When orthorhombic Cu2MnGeS4 is calculated with r2SCAN+rVV10, the current spin polarization along the optimal direction is 0.0 %, the maximum altermagnetic splitting ΔE_max is 0.00 eV, the average altermagnetic spin splitting is 0.000 eV and the energy of the lowest non-altermagnetic order relative to the lowest altermagnetic order is -0.9 meV per magnetic atom. When rhombohedral CsSr2NpO6 [R3m] is calculated with DFT (r2SCAN), the magnetic moment is 0.00 μB/atom.